Calculations on a surface Ni atom (bonded to 6 Al and 4 Ni, and to Si of the adsorbate; 0.1 Å below the adsorbate-free surface's top heavy atom; one of 2 alike) beside intact adsorbed SiF2 on pristine NiAl(110) (areal coverage of 1.08 per square nanometer) with r2SCAN+rVV10 yield a minimum bond distance r_min(Ni–Al) of 2.44 Å, a maximum Ni–Al bond length of 2.52 Å, a smallest bond length d(Ni–Ni) of 2.68 Å, a largest bond length d(Ni–Ni) of 2.95 Å and a substrate–adsorbate bond distance d(Ni–Si) of 2.24 Å.